Calculated properties

[PET-MAD-S 1.6 (machine-learned potential)] PbHg2MgTe3S (P1): K0 = 23 GPa